cubic Ba2UCoS6 in Fm-3m, V_{U}×, 40-atom simulation cell, with respect to the elemental phases; r2SCAN (remark: doubtful: it includes the strain energy of another functional's geometry); ΔE_f 9.15 eV
CrPd2Au6 in C2/m, (001) surface, 12.1 Å film; r2SCAN (remark: not the ground state); magnetization M 0.45 μB per atom
ZrAuGa, (110) film, about 13 Å thick; BEEF-vdW; work function Φ 4.13 eV
(001) tetragonal MnGaSn surface in I4/mmm, 12.2 Å thick film; PBEsol+DMFT; largest screened d-shell local moment in the paramagnetic phase 2.621 Bohr magnetons; maximum instantaneous local moment of a d shell 3.030 Bohr magnetons
tetragonal La2Rh3AuGa4 in P-4m2, H_{i}×, 30 atoms/cell; r2SCAN; DOS near E_F (about ±0.4 eV) 0.654 states/eV per atom
(110) tetragonal CrTiZrN3 surface in I4mm, 8.7 Å thick film; BEEF-vdW; work function Φ 3.19 eV
trigonal Mo2CoNi2Si4 in P-3m1; optB88-vdW; calculated E_g 0.00 eV
(110) tetragonal MgV2Rh3 surface in P4/mmm, 8.0 Å thick film; r2SCAN; surface energy 2.08 J/m2
rhombohedral CuGePSe in R3m, Bi_{Se}, site fraction 1/13; HSE06; DOS near E_F (about ±0.4 eV) 0.167 states/eV per atom
monoclinic ordered InP0.375Sb0.625 in Cm, Zn_{In} (site 5 of 8), site fraction 1/24; HSE06; calculated ε(lowest unoccupied) − ε(highest occupied) 0.000 eV
Pt2CuAl2 in P4/mbm; HSE06; DOS near E_F (about ±0.4 eV) 0.184 states/eV per atom
tetragonal Cs3PtO4 in I4/mmm, F_{O}, site fraction 1/16; SevenNet-l3i5 (machine-learned potential); substitution energy E_sub -2.45 eV
SrCa2LaIr in P4/mmm, neutral Ca-on-Sr antisite, 30-atom cell; r2SCAN; DOS near E_F (about ±0.4 eV) 0.695 states/eV per atom
monoclinic Ta2Pd4AgHg2 in C2/m; r2SCAN; DOS near E_F (about ±0.4 eV) 0.593 states/eV per atom
monoclinic ordered In0.6Ga0.4As0.4Sb0.6 in C2, Ge_{As} (next to 4 In), site fraction 1/6; r2SCAN; cell parameter a 6.167 angstrom; unit-cell parameter b 31.44 angstrom; cell length c 4.367 angstrom; doped-site bond distance d_avg, averaged over the 4 nearest neighbours 2.612 angstrom; atomic volume change ΔΩ/Ω_0 -0.255 %
(001) orthorhombic Ru2Co3 surface in Immm, 12.6 Å thick film; r²SCAN+rVV10 (remark: doubtful: it includes the strain energy of another functional's geometry); surface energy 3.40 J/m2
tetragonal LaMnNP in P4/nmm, V_{La}×, 32-atom simulation cell, with respect to the elemental phases; PBEsol; ΔE_f 4.67 eV
K2PtAs2 in C2/c, neutral As vacancy, 30-atom cell; mBEEF; calculated ε(lowest unoccupied) − ε(highest occupied) 0.000 eV
TiGe, (001) thin film, thickness ≈ 9 Å, Si substituted for the outermost Ti; WC; DOS near E_F (about ±0.2 eV) 0.536 states/eV per atom
(11-20) trigonal AlNbCN surface in P3m1, 4.8 Å thick film; PBEsol; DOS near E_F (about ±0.2 eV) 0.278 states/eV per atom
CdHg$_2$S$_4$Zn in No. 121, B at the Zn position, 1 in every 4 substituted; HSE06; calculated largest energy gap near the Fermi level 1.228 eV; calculated ε(lowest unoccupied) − ε(highest occupied) 0.000 eV
L12 TiPt3 in Pm-3m, Fe substituting for Ti, 1 in 8; HSE06; near-E_F spin polarization -23.03 %; total spin magnetic moment of the cell 4.982 Bohr magnetons; maximum local spin moment 3.907 Bohr magnetons
orthorhombic AuGaSe2 in Pna21; PET-OMAD-S+D3(BJ) (machine-learned potential); mean atomic volume 22.7 A^3/atom
monoclinic Mg3Y4Ru2 in P2/m; r²SCAN+SOC; DOS near E_F (about ±0.4 eV) 0.745 states/eV per atom
(110) tetragonal Ta3Ru2Al surface in P4/mmm, 4.2 Å thick film; LDA; calculated E_g 0.00 eV
tetragonal SrAgTeF in P4/nmm, Sb_{Te}, site fraction 1/8; r2SCAN; cell parameter a 4.320 angstrom; cell length c 9.755 angstrom; doped-site bond distance d_avg, averaged over the 4 nearest neighbours 2.798 angstrom; atomic volume change ΔΩ/Ω_0 0.090 %
hexagonal ZrPtSi in P63mc, V_{Pt}×, 36 atoms/cell; r2SCAN; average displacement of first-nearest-neighbor atoms away from the defect site -0.093 angstrom; maximum atomic displacement in the host lattice 0.248 angstrom
RhPCl2, Te substituting for P in a sheet, 1 in 9; PBEsol (remark: doubtful: the cell isn't fully relaxed); total spin magnetic moment of the cell 0.983 Bohr magnetons; maximum local spin moment 0.211 Bohr magnetons
tetragonal ScTaGa in P4/nmm, Sn_{Ga}, site fraction 1/8; LDA (remark: doubtful: it includes the strain energy of another functional's geometry); substitution energy E_sub 0.04 eV
CaScCuSe3 in P21/m, neutral Sc vacancy, 24-atom cell; r2SCAN; average displacement of first-nearest-neighbor atoms away from the defect site 0.064 angstrom; maximum atomic displacement in the host lattice 0.216 angstrom
(100) orthorhombic Hf2Zr3Rh3 surface in Immm, 8.5 Å thick film; HSEsol (remark: doubtful: it includes the strain energy of another functional's geometry); surface energy 2.25 J/m2
(100) tetragonal SrPtAl2Si surface in I4mm, 12.6 Å thick film; PBEsol; work function Φ 3.90 eV